Computed values

At the PW6B95-D3(BJ)//ωB97X-D3(BJ) level, the gas-phase reaction MoCp2 + SiH(OSiH3)3 → MoH(Si(OSiH3)3)Cp2 (second reactant: a molecular model of a hydride; surface modeled: silica) (remark: not checked against measurements) shows a H(TS) − H(separated reactants) at 298 K on the triplet (S = 1) surface of 2.0 kJ/mol.

According to r²SCAN-D4//ωB97X-D3(BJ), the gas-phase reaction MoCp2 + Si(OH)2(OSiH3)2 → MoH(OSi(OH)(OSiH3)2)Cp2 (second reactant: a molecular model of a geminal silanol; surface modeled: silica) (remark: not checked against measurements) has a H(TS) − H(separated reactants) at 298 K on the singlet (S = 0) surface of 4.8 kJ/mol.

At the PW6B95-D3(BJ)//ωB97X-D3(BJ) level, Ti(CH$_3$CH(CH$_3$)O)4(g) + CH$_3$OH(g) → Ti(CH$_3$CH(CH$_3$)O)3(CH$_3$O)(g) + CH$_3$CH(CH$_3$)OH(g) (remark: the same calculation in ωB97M-V missed its lab check on activation energies) shows a H(TS) − H(separated reactants) at 298 K on the singlet (S = 0) surface of 9.3 kJ/mol.

At the CCSD(T)//ωB97X-D3(BJ) level, the gas-phase formation of Si(NH$_2$)$_4$ and HF from SiF(NH$_2$)$_3$ and NH$_3$ by protonolysis (remark: the same calculation in ωB97M-V missed its lab check on activation energies; part of the path wasn't followed, so the barrier may be higher) shows a H(TS) − H(separated reactants) at 298 K on the singlet (S = 0) surface of 103.5 kJ/mol.

According to ωB97M-V//ωB97X-D3(BJ), the gas-phase protolysis MoCl4 + HBr → MoBrCl3 + HCl (remark: this method missed its lab check on activation energies) has a H(TS) − H(separated reactants) at 298 K on the triplet (S = 1) surface of 52.2 kJ/mol.

According to ωB97M-V//ωB97X-D3(BJ), the gas-phase reaction WBr5 + HCOOH → W(HCOO)Br4 + HBr (remark: this method missed its lab check on activation energies; strong spin-orbit coupling is left out) has an enthalpic barrier at 298 K from infinitely separated reactants along the doublet reaction path of 1.6 kJ/mol.

At the CCSD(T)//ωB97X-D3(BJ) level, the gas-phase formation of NbCl$_2$I$_3$ and HCl from NbCl$_3$I$_2$ and HI by protonolysis (remark: the same calculation in ωB97M-V missed its lab check on activation energies; its basis overbinds saddles with such heavy atoms, so the barrier is probably too low) shows a H(TS) − H(separated reactants) at 298 K on the singlet (S = 0) surface of 20.2 kJ/mol.

At the r²SCAN-D4//ωB97X-D3(BJ) level, the gas-phase protolysis Hf(N(CH3)2)3Cp + N2H4 → Hf(N(CH3)2)2(NH2NH)Cp + HN(CH3)2 (remark: the same calculation in ωB97M-V missed its lab check on activation energies) shows a H(TS) − H(separated reactants) at 298 K on the singlet (S = 0) surface of 6.0 kJ/mol.

At the ωB97M-V//ωB97X-D3(BJ) level, the gas-phase oxidative addition WCp2 + PH3 → WH(PH2)Cp2 (remark: this method missed its lab check on activation energies; strong spin-orbit coupling is left out) shows a H(TS) − H(separated reactants) at 298 K on the triplet (S = 1) surface of 109.4 kJ/mol.

At the PBE0-D3(BJ)//ωB97X-D3(BJ) level, the gas-phase protolysis Sc(MeCp)3 + CH3OH → Sc(CH3O)(MeCp)2 + MeCpH (MeCpH: 1-methylcyclopentadiene) (remark: the same calculation in ωB97M-V missed its lab check on activation energies) shows a H(TS) − H(separated reactants) at 298 K on the singlet (S = 0) surface of -36.4 kJ/mol.

At the ωB97M-V//ωB97X-D3(BJ) level, the gas-phase protonolysis Al(CH$_3$CH(CH$_3$)O)(CH$_3$)$_2$ + CH$_3$CH$_2$OH → Al(CH$_3$CH(CH$_3$)O)(CH$_3$CH$_2$O)(CH$_3$) + CH$_4$ (remark: this method missed its lab check on activation energies) shows a H(TS) − H(separated reactants) at 298 K on the singlet (S = 0) surface of -17.9 kJ/mol.

At the PW6B95-D3(BJ)//ωB97X-D3(BJ) level, the gas-phase formation of Ta(CH$_3$O)$_2$(NH$_2$)$_3$ and CH$_3$OH from Ta(CH$_3$O)$_3$(NH$_2$)$_2$ and NH$_3$ by protonolysis (remark: the same calculation in ωB97M-V missed its lab check on activation energies; the saddle lies below the separated products) shows a H(TS) − H(separated reactants) at 298 K on the singlet (S = 0) surface of 39.9 kJ/mol.

At the ωB97M-V//ωB97X-D3(BJ) level, the gas-phase protolysis Rh(CH3O)F5 + CH3OH → Rh(CH3O)2F4 + HF (remark: this method missed its lab check on activation energies; spin-contaminated; a ground state's spin is unsure) shows an enthalpic barrier at 298 K from infinitely separated reactants along the doublet reaction path of 47.6 kJ/mol.

According to PW6B95-D3(BJ)//ωB97X-D3(BJ), the gas-phase formation of Mo(CH$_2$CHCH$_2$)$_3$(CH$_3$O) and CH$_3$CHCH$_2$ from Mo(CH$_2$CHCH$_2$)$_4$ and CH$_3$OH by protonolysis (remark: the same calculation in ωB97M-V missed its lab check on activation energies) has a H(TS) − H(separated reactants) at 298 K on the singlet (S = 0) surface of 68.6 kJ/mol.

According to PBE0-D3(BJ)//ωB97X-D3(BJ), the gas-phase protolysis AlH(CH3)(OH) + H2O → AlH(OH)2 + CH4 (remark: the same calculation in ωB97M-V missed its lab check on activation energies) has a H(TS) − H(separated reactants) at 298 K on the singlet (S = 0) surface of -16.7 kJ/mol.

At the PBE0-D3(BJ)//ωB97X-D3(BJ) level, the gas-phase formation of Sn(CH$_3$)$_2$(OH)$_2$ and CH$_4$ from Sn(CH$_3$)$_3$(OH) and H$_2$O by protonolysis (remark: the same calculation in ωB97M-V missed its lab check on activation energies) shows a H(TS) − H(separated reactants) at 298 K on the singlet (S = 0) surface of 116.4 kJ/mol.

At the CCSD(T)//ωB97X-D3(BJ) level, the gas-phase oxidative addition of CH$_3$OH to Rh(CH$_2$CHCH$_2$)(CO)$_2$ to form RhH(CH$_2$CHCH$_2$)(CH$_3$O)(CO)$_2$ (remark: the same calculation in ωB97M-V missed its lab check on activation energies; its basis overbinds saddles with such heavy atoms, so the barrier is probably too low) shows a H(TS) − H(separated reactants) at 298 K on the singlet (S = 0) surface of 158.0 kJ/mol.

At the PW6B95-D3(BJ)//ωB97X-D3(BJ) level, the gas-phase formation of Ge(OH)$_4$ and HCl from GeCl(OH)$_3$ and H$_2$O by protonolysis (remark: the same calculation in ωB97M-V missed its lab check on activation energies) shows a H(TS) − H(separated reactants) at 298 K on the singlet (S = 0) surface of 41.4 kJ/mol.

At the ωB97M-V//ωB97X-D3(BJ) level, the gas-phase protolysis RuCl3F + HF → RuCl2F2 + HCl (remark: this method missed its lab check on activation energies; a ground state's spin is unsure; spin-contaminated) shows a H(TS) − H(separated reactants) at 298 K on the singlet (S = 0) surface of 52.5 kJ/mol.

At the r²SCAN-D4//ωB97X-D3(BJ) level, the gas-phase protolysis Ru(acac)2(CO)2 + N2H4 → Ru(NH2NH)(acac)(CO)2 + Hacac (Hacac: acetylacetone (enol), acac: acetylacetonate) (remark: the same calculation in ωB97M-V missed its lab check on activation energies) shows a H(TS) − H(separated reactants) at 298 K on the singlet (S = 0) surface of 75.8 kJ/mol.

According to PW6B95-D3(BJ)//ωB97X-D3(BJ), the gas-phase abstraction Pt(acac)2 + Cl → Pt(CH$_3$C(O)CHC(CH$_2$)O)(acac) + HCl (acac: acetylacetonate) (remark: the same calculation in ωB97M-V missed its lab check on activation energies) has an enthalpic barrier at 298 K from infinitely separated reactants along the doublet reaction path of -26.3 kJ/mol.

At the PBE0-D3(BJ)//ωB97X-D3(BJ) level, the gas-phase addition MoO2Cl2 + SiCl(CH3)3 → MoO(Si(CH3)3(O))Cl3 (remark: not checked against measurements) shows a H(TS) − H(separated reactants) at 298 K on the singlet (S = 0) surface of 81.5 kJ/mol.

According to PW6B95-D3(BJ)//ωB97X-D3(BJ) (ωB97X-V for some structures), the gas-phase oxygen transfer MoCp(CO)(NO) + N2O → MoOCp(CO)(NO) + N2 (remark: the same calculation in ωB97M-V missed its lab check on activation energies; a far lower saddle may exist) has a H(TS) − H(separated reactants) at 298 K on the singlet (S = 0) surface of 2.8 kJ/mol.

According to CCSD(T)//ωB97X-D3(BJ), the gas-phase formation of GeCl$_3$OCH(CH$_3$)$_2$ and HCl from GeCl$_4$ and CH$_3$CH(CH$_3$)OH by protonolysis (remark: the same calculation in ωB97M-V missed its lab check on activation energies; its basis overbinds saddles with such heavy atoms, so the barrier is probably too low) has a H(TS) − H(separated reactants) at 298 K on the singlet (S = 0) surface of 60.4 kJ/mol.

According to ωB97M-V//ωB97X-D3(BJ), the gas-phase formation of SiHCl$_2$NHC(CH$_3$)$_3$ and HCl from SiHCl$_3$ and (CH$_3$)$_3$CNH$_2$ by protonolysis (remark: this method missed its lab check on activation energies) has a H(TS) − H(separated reactants) at 298 K on the singlet (S = 0) surface of 26.7 kJ/mol.

At the PBE0-D3(BJ)//ωB97X-D3(BJ) level, the gas-phase ligand-exchange reaction GeCl$_4$ + In(CH$_3$)$_3$ → GeCl$_3$CH$_3$ + In(CH$_3$)$_2$Cl (remark: not checked against measurements) shows a H(TS) − H(separated reactants) at 298 K on the singlet (S = 0) surface of 60.2 kJ/mol.

At the PW6B95-D3(BJ)//ωB97X-D3(BJ) level, the gas-phase protolysis MoF5 + (CH3)3CNH2 → Mo((CH3)3CNH)F4 + HF (remark: the same calculation in ωB97M-V missed its lab check on activation energies) shows an enthalpic barrier at 298 K from infinitely separated reactants along the doublet reaction path of -16.7 kJ/mol.

At the PBE0-D3(BJ)//ωB97X-D3(BJ) level, the gas-phase reaction Hf(MeCp)2(CH3)2 + cyclo[OSiH2OSiH2] → Hf(OSiH2OSiH2(cyclo[C(CH3)CHCHCHCH]))(MeCp)(CH3)2 (second reactant: a molecular model of a siloxane ring of two Si; surface modeled: silica) (remark: not checked against measurements; part of the path wasn't followed, so the barrier may be higher) shows a H(TS) − H(separated reactants) at 298 K on the singlet (S = 0) surface of 72.7 kJ/mol.

According to PW6B95-D3(BJ)//ωB97X-D3(BJ), the gas-phase formation of InI$_3$ and HCl from InClI$_2$ and HI by protonolysis (remark: the same calculation in ωB97M-V missed its lab check on activation energies) has a H(TS) − H(separated reactants) at 298 K on the singlet (S = 0) surface of -16.1 kJ/mol.

At the r²SCAN-D4//ωB97X-D3(BJ) level, the gas-phase ligand-exchange reaction Sn(C$_2$H$_5$)$_2$(CH$_3$)$_2$ + Zn(C$_2$H$_5$)$_2$ → Sn(C$_2$H$_5$)$_3$(CH$_3$) + Zn(C$_2$H$_5$)(CH$_3$) (remark: not checked against measurements) shows a H(TS) − H(separated reactants) at 298 K on the singlet (S = 0) surface of 109.0 kJ/mol.

At the r²SCAN-D4//ωB97X-D3(BJ) level, the gas-phase ligand exchange Cu(dmap)2 + Zn(C2H5)2 → Cu(C2H5)(dmap) + Zn(C2H5)(dmap) (dmap: 1-dimethylamino-2-propoxide) (remark: not checked against measurements; the saddle lies below the separated products) shows an enthalpic barrier at 298 K from infinitely separated reactants along the doublet reaction path of -25.7 kJ/mol.

According to r²SCAN-D4//ωB97X-D3(BJ), the gas-phase formation of B(OCH$_3$)$_3$ and HCl from BCl(OCH$_3$)$_2$ and CH$_3$OH by protonolysis (remark: the same calculation in ωB97M-V missed its lab check on activation energies) has a H(TS) − H(separated reactants) at 298 K on the singlet (S = 0) surface of 14.5 kJ/mol.